We ran r2SCAN+rVV10 on the reaction Ru(dmbd)(CO)3 → Ru(dmbd)(CO)2* + CO (Ru(dmbd)(CO)3 = tricarbonyl(2,3-dimethylbutadiene)ruthenium) on β-Si3N4(0001) surface terminated with 6.0 OH nm⁻² and 6.0 NH nm⁻² (cell footprint 1.50 nm²) (remark: the slab has a lower form) and found that its newly formed Ru-O bond length in the product is 2.35 Å.
We ran r2SCAN+rVV10 on the reaction Ru(dmbd)(CO)3 → Ru(dmbd)(CO)2* + CO (Ru(dmbd)(CO)3 = tricarbonyl(2,3-dimethylbutadiene)ruthenium) on amorphous TiO2 with 4.1 OH per nm² (1.46 nm² cell) (remark: one patch of a glass that a learned potential made) and found that its newly formed Ru-O bond length in the product is 2.22 Å.
We ran r2SCAN+rVV10 on the reaction Ru(tmm)(CO)3 → Ru(tmm)(CO)2* + CO (Ru(tmm)(CO)3 = tricarbonyl(trimethylenemethane)ruthenium) on disordered RuO2/Ru(0001) with 3.8 OH nm⁻², a stand-in for ruthenium's native oxide (cell footprint 1.57 nm²) (remark: one patch of a glass that a learned potential made; other bonds change too) and found that its newly formed Ru-O bond length in the product is 2.03 Å.
When the reaction Ru(tmm)(CO)3 → Ru(tmm)(CO)2* + CO (Ru(tmm)(CO)3 = tricarbonyl(trimethylenemethane)ruthenium) on amorphous WO3 with an OH density of 4.1 nm⁻², as a model of native W oxide (cell footprint 1.46 nm²) is calculated with r2SCAN+rVV10 (remark: one patch of a glass that a learned potential made), the newly formed Ru-O bond length in the product is 2.17 Å.
When the reaction Ru(chd)(CO)3 → Ru(chd)(CO)2* + CO (Ru(chd)(CO)3 = tricarbonyl(1,3-cyclohexadiene)ruthenium) on TiN(111), with a full layer of O in the places of the next N, and H on one O in three (0.93 nm² cell) is calculated with r2SCAN+rVV10, the newly formed Ru-O bond length in the product is 2.35 Å.
We ran r2SCAN+rVV10 on the reaction Ru(PhEt)(Et-chd) → Ru(PhEt)* + Et-chd (Ru(PhEt)(Et-chd) = (1-ethyl-1,4-cyclohexadiene)(ethylbenzene)ruthenium) on amorphous Ta2O5 surface bearing 4.7 OH groups per nm² (cell footprint 1.27 nm²) (remark: one patch of a glass that a learned potential made; the slab has a lower form) and found that its newly formed Ru-O bond length in the product is 2.22 Å.
When the reaction O-H* + RuCpEt(CO)2 → O-Ru(C5H5)(CO)2* + C2H6 (RuCpEt(CO)2 = dicarbonyl(cyclopentadienyl)(ethyl)ruthenium) on amorphous Al2O3 surface bearing 7.2 OH groups per nm² (cell footprint 1.11 nm²) is calculated with r2SCAN+rVV10 (remark: one patch of a glass that a learned potential made; the slab has a lower form), the newly formed Ru-O bond length in the product is 2.07 Å.
We ran r2SCAN+rVV10 on the reaction O-Ru(C5H5)* + H2O → O-Ru(OH)* + CpH (co-reactant's ligand exchange; following O-H* + RuCp2 → O-Ru(C5H5)* + CpH; the grafted Ru is bonded to one O and one OH of the surface) on α-cristobalite SiO2(101) with 4.9 single silanols per nm² (1.63 nm² cell) and found that its new Ru-O bond length in the product is 1.93 Å and its new H-O bond length in the product is 0.98 Å.